First-principles data

| Crystal | Space group | Functional | Electronic DOS in a window of about ±0.2 eV centered on the Fermi energy [states/eV per atom] |
|---|---|---|---|
| Sc3S | Cmcm | revTPSS | 0.943 |
| IrRh7 | Fm-3m | DFT (LDA) | 1.292 |